First-principles data

According to HSE06, orthorhombic CuAgC4N6 (Amm2) ((001) biaxial strain, ε = +2%) has a calculated minimum direct energy gap of 3.829 eV.
At the LDA level, tetragonal Fe2TeS6 (P42/mnm) (5 GPa) shows a density of states within about 0.4 eV of the Fermi energy of 0.725 states/eV per atom, a spin polarization near the Fermi level of -8.35 % and a largest local magnetic moment (spin contribution) of 1.183 μ_B.
According to MACE-MPA-0 (machine-learned potential), Zn3PbTe4 (P-43m) (on the lattice of Cd3PbTe4) has a longitudinal wave velocity of the polycrystalline aggregate of 2.480 km s⁻¹, a speed of sound (shear waves, polycrystal) of 1.096 km s⁻¹ and a Debye temperature derived from elastic moduli of 107.3 K.
According to HSE06, wurtz-stannite Cu2ZnGeSe4 ((100)-plane biaxial strain: +1.6%, cell clamped out of plane) has a calculated energy gap of 0.9 eV. In experiments on unstrained Cu2ZnGeSe4 (phase not stated), the band gap is 1.6 eV (direct).
According to r2SCAN, tetragonal Cr4Mg (I4/m) has a bulk modulus B of 187 GPa.
At the HSE06@PBE level, orthorhombic RbTaCl6 (Cmme) (2.5 GPa) shows a calculated energy gap of 2.7 eV.
According to HSE06, cubic La3RuPb (Pm-3m) has an atomic volume of 32 Å³/atom.
According to HSE06, orthorhombic Gd2Ni8SnGe (Immm) has a magnetic moment per atom of 1.4 Bohr magnetons per atom.